Simulation summary

1. amorphous InGaZnO_x (In/Ga/Zn molar ratio 4/1/1), In atom (with a share of the trapped electrons; neighbours O at 2.10, 2.14 and 2.15 Å; nearest metal Zn at 2.63 Å; 2.47 Å from the defect) at interstitial H (charge -1; as a hydroxyl; nearest metals Zn at 2.4 Å, In at 2.5 Å, Zn at 2.7 Å, In at 2.8 Å and In at 3.0 Å): LAK on r2SCAN geometries (remark: such values missed their lab check, which had only other elements; a learned potential made the glass; it may ionize in a larger cell; metals trap two of the electrons, and in HSE06 such forms are almost never as stable as charge +1) C_Q (e²qQ/h) of ¹¹⁵In -345 MHz, η (EFG) 0.32
2. a-In-Ga-O (cation ratio In:Ga = 3:1), In atom (bonded to 6 O; 2.41 Å from the defect) at interstitial H (charge +1; as a hydroxyl; nearest metals In at 2.4 Å, In at 2.4 Å, In at 2.8 Å, In at 2.9 Å and In at 2.9 Å): DFT (r2SCAN) (remark: such values missed their lab check, which had only other elements; a learned potential made the glass) C_Q (e²qQ/h) of ¹¹⁵In 207 MHz, η (EFG) 0.51
3. a-In-Ga-O (cation ratio In:Ga = 1:2), In atom (bonded to 5 O and 1 H; to 6 O without the defect; 2.32 Å from the defect) at an O vacancy holding one H (charge +1; as H on metal; the missing O was bonded to 2 In and 1 Ga; nearest metals Ga at 1.7 Å, In at 2.1 Å, In at 2.3 Å, Ga at 3.4 Å and Ga at 3.5 Å): DFT (r2SCAN) (remark: such values missed their lab check, which had only other elements; a learned potential made the glass) C_Q (e²qQ/h) of ¹¹⁵In 327 MHz, η (EFG) 0.81
4. a-In-Zn-O (cation ratio In:Zn = 1:2), In atom (bonded to 5 O; 3.91 Å from the defect) at interstitial H (charge -1; as H on metal; nearest metals Zn at 1.6 Å, In at 1.8 Å, Zn at 2.3 Å, Zn at 3.3 Å and In at 3.4 Å): DFT (r2SCAN) (remark: such values missed their lab check, which had only other elements; a learned potential made the glass; usually not the lowest form at this charge) C_Q (e²qQ/h) of ¹¹⁵In 211 MHz, η (EFG) 0.47
5. amorphous InGaZnO_x (In/Ga/Zn molar ratio 2/1/3), In atom (bonded to 6 O; 3.21 Å from the defect) at an O vacancy holding two H (charge +2; as one H on metal and a hydroxyl; the missing O was bonded to 2 In and 2 Zn; nearest metals In at 2.1 Å, In at 2.2 Å, Zn at 2.6 Å, Zn at 3.1 Å and Zn at 3.2 Å): DFT (r2SCAN) (remark: such values missed their lab check, which had only other elements; a learned potential made the glass) C_Q (e²qQ/h) of ¹¹⁵In 273 MHz, η (EFG) 0.73
6. amorphous In-Ga-Zn oxide (In:Ga:Zn = 2:3:1), In atom (bonded to 5 O; to 6 O without the defect; 2.80 Å from the defect) at an O vacancy with one H 3.9 Å away (charge -1; as H on metal; the missing O was bonded to 1 In, 2 Ga and 1 Zn; the metals nearest to the vacant site are Zn at 1.5 Å, Ga at 1.8 Å, Ga at 2.1 Å, Zn at 2.6 Å and In at 3.6 Å): HSE06 on r2SCAN geometries (remark: such values missed their lab check, which had only other elements; a learned potential made the glass; metals trap two of the electrons, and in HSE06 such forms are almost never as stable as charge +1) C_Q (e²qQ/h) of ¹¹⁵In 173 MHz
7. amorphous In-Zn oxide (In:Zn = 2:1), In atom (bonded to 6 O at 2.08 to 2.29 Å), defect-free, quenched sample 3: HSE06 on r2SCAN geometries (remark: such values missed their lab check, which had only other elements; a learned potential made the glass) C_Q (e²qQ/h) of ¹¹⁵In -160 MHz
8. a-In-Zn-O (cation ratio In:Zn = 1:3), In atom (bonded to 5 O; 2.85 Å from the defect) at interstitial H (charge -1; as a hydroxyl; nearest metals Zn at 2.5 Å, Zn at 2.6 Å, Zn at 2.7 Å, Zn at 2.7 Å and Zn at 2.8 Å): DFT (r2SCAN) (remark: such values missed their lab check, which had only other elements; a learned potential made the glass; it may ionize in a larger cell; metals trap two of the electrons, and in HSE06 such forms are almost never as stable as charge +1; includes a lasting rearrangement of the glass) C_Q (e²qQ/h) of ¹¹⁵In 149 MHz, η (EFG) 0.77
9. amorphous In2O3, In atom (with a share of the trapped electrons; neighbours O at 2.11, 2.23, 2.23, 2.28 and 2.42 Å; nearest metal In at 3.22 Å; 1.95 Å from the defect) at an O vacancy (charge 0; the missing O was bonded to 4 In; nearest metals In at 1.8 Å, In at 1.9 Å, In at 2.2 Å, In at 2.9 Å and In at 3.5 Å): HSE06 on r2SCAN geometries (remark: such values missed their lab check, which had only other elements; a learned potential made the glass; it may ionize in a larger cell) C_Q (e²qQ/h) of ¹¹⁵In 74 MHz, η (EFG) 0.16
10. amorphous In-Ga-Zn oxide (In:Ga:Zn = 1:1:2), In atom (bonded to 6 O at 2.12 to 2.39 Å), defect-free, quenched sample 8: HSE06 on r2SCAN geometries (remark: such values missed their lab check, which had only other elements; a learned potential made the glass) C_Q (e²qQ/h) of ¹¹⁵In 184 MHz
11. amorphous InGaZnO4, In atom (bonded to 5 O; to 6 O without the defect; 2.44 Å from the defect) at an O vacancy holding one H (charge -1; as H on metal; the missing O was bonded to 1 In, 1 Ga and 1 Zn; nearest metals Ga at 1.7 Å, Zn at 1.7 Å, In at 2.4 Å, Ga at 2.6 Å and In at 2.9 Å): HSE06 on r2SCAN geometries (remark: such values missed their lab check, which had only other elements; a learned potential made the glass; it may ionize in a larger cell; metals trap two of the electrons, and in HSE06 such forms are almost never as stable as charge +1) C_Q (e²qQ/h) of ¹¹⁵In 280 MHz
12. a-In-Zn-O (cation ratio In:Zn = 5:1), In atom (bonded to 5 O; 3.76 Å from the defect) at an O vacancy (charge 0; the missing O was bonded to 4 In; nearest metals In at 1.9 Å, In at 2.3 Å, In at 2.5 Å, In at 2.7 Å and Zn at 3.1 Å): LAK on r2SCAN geometries (remark: such values missed their lab check, which had only other elements; a learned potential made the glass; it may ionize in a larger cell) C_Q (e²qQ/h) of ¹¹⁵In -115 MHz